{"compound": "germanium dibromide", "space_group": "P2₁/c", "method": "r2SCAN+rVV10", "me* [m_e]": 0.60}
{"compound": "BaSrCu₂Sb₂", "space_group": "P-3m1", "method": "r2SCAN+rVV10", "Ba 5d partial density of states at the Fermi level per eV per Ba atom": 0.22, "Sr 4d partial density of states at the Fermi level per eV per Sr atom": 0.033, "Cu 3d partial density of states at the Fermi level per eV per Cu atom": 0.007, "Sb 5s partial density of states at the Fermi level per eV per Sb atom": 0.00, "Sb 5p partial density of states at the Fermi level per eV per Sb atom": 0.020}